First-principles data

Ti (No. 63)
functional: DFT-r2SCAN
mean Bader charge (Ti): 0.00 e